DFT results

r²SCAN run on MgPtIn4 (space group Cmcm) finished: plasma frequency = 4.83 eV, rms Fermi velocity = 8.58 ×10⁵ m/s, resistivity times mean free path = 19.2 ×10⁻¹⁶ Ω m², lowest plasma frequency = 3.93 eV, highest plasma frequency = 5.75 eV, resistivity times mean free path along best axis = 14.5 ×10⁻¹⁶ Ω m²
r²SCAN run on Co2Ga2Sn (space group P-3m1) finished: unscreened plasma energy of free electrons = 3.37 eV, lowest plasmon = 15.97 eV, sunlight absorbed by an opaque piece = 50 %, daylight through a 10 nm film = 32 %, mean interband ε2 from 800 to 2500 nm = 28
r²SCAN+rVV10 run on SrBi2Sb (space group P4/mmm) finished: states at Fermi level with spin-orbit coupling = 0.48 per eV per atom
r²SCAN+rVV10 run on Sr3AsP (space group P21/c) finished: volume = 31.4 Å³/atom